Calculated properties

Ca3AsCl3 (Pm-3m) was studied in r2SCAN+rVV10, where its formation energy equals -2.36 eV atom⁻¹. Within r2SCAN+U, Mn2F7 (C2) is found to have a computed bandgap energy of 1.28 eV. Within r2SCAN meta-GGA, Pr2FeAlO6 (#139) (remark: 4f moments left out) is found to have a highest magnetic moment on any atom of 3.84 μB, a volume magnetization μ0M of 0.00 T and an energy of the lowest non-ferromagnetic order relative to the ferromagnetic state of -95 meV per magnetic atom. Experiment gives K3MnO4 (phase not stated) a density of 2.78 g/cm³. Within r2SCAN+U, K3MnO4 (potassium hypomanganate) (#121) is found to have a density of 2.68 g/cm³ and a formation energy with respect to competing phases of 67 meV/atom. Cs2FeF7 (#139) was studied in HSE06 hybrid DFT, where its computed bandgap energy equals 0.00 eV. Sr2TaVO6 (#12) was studied in DFT (PBE), where its average volume per atom equals 12.6 Å³ per atom. CrSi2O5(OH) (#5) was studied in r2SCAN+U, where its magnetic moment per atom equals 0.00 μB/atom. Within r2SCAN meta-GGA, AlOF (aluminum oxyfluoride) (#59) is found to have a formation energy of -3.49 eV atom⁻¹. Within DFT (PBE), InVO4 (Cmcm) is found to have a magnetic moment per atom of 0.00 μB/atom. Within r2SCAN meta-GGA, RhPtSi (#62) (no spin) is found to have a bulk modulus B of 233 GPa. CuInGeSe4 (I-4) was studied in HSE06+D3, where its formation energy equals -0.44 eV atom⁻¹. U3Pt2Si4 (#189) (no spin) was studied in r2SCAN meta-GGA, where its average volume per atom equals 18.4 Å³ per atom. MgHfO3 (magnesium hafnate) (#148) was studied in HSE06 hybrid DFT, where its computed bandgap energy equals 6.76 eV. Within r2SCAN+U, CuNiO2 (#12) is found to have a density of 6.65 g/cm³ and a formation energy with respect to competing phases of 26 meV/atom. Within r2SCAN+rVV10, EuBiO4 (#70) is found to have a computed bandgap energy of 0.00 eV. In experiments on Sn2P2S6 (monoclinic, second modification), the density is 3.57 g/cm³ (X-ray density). Sn2P2S6 (tin thiohypodiphosphate) (#2) was studied in r2SCAN+rVV10, where its density equals 3.37 g/cm³, its formation energy with respect to competing phases equals 11 meV/atom and its cohesion energy equals 3.67 eV atom⁻¹. Within r2SCAN+rVV10, PrAuBi2 (P4/nmm) is found to have a formation energy of -0.67 eV atom⁻¹. VCoB (#63) was studied in r2SCAN meta-GGA, where its computed bandgap energy equals 0.00 eV. PtIrO4 (#10) was studied in r2SCAN meta-GGA, where its average volume per atom equals 10.7 Å³ per atom. Within HSE06 hybrid DFT, BaCaTi2O6 (#160) is found to have a computed bandgap energy of 3.86 eV. δ-Sb2Te was studied in r2SCAN+D4, where its average volume per atom equals 32.0 Å³ per atom. KOsF6 (potassium hexafluoroosmate(V)) (#148) was studied in r2SCAN+rVV10, where its magnetic moment per atom equals 0.00 μB/atom. Within r2SCAN+rVV10, Mg2Cd2SeS3 (P-4m2) is found to have a computed bandgap energy of 2.13 eV. Within r2SCAN meta-GGA, Ce2AsO2 (#164) is found to have a density of 6.79 g/cm³, a formation energy with respect to competing phases of -13 meV/atom, a cohesion energy of 6.27 eV atom⁻¹ and a density of states at the Fermi level of 1.08 per eV per atom.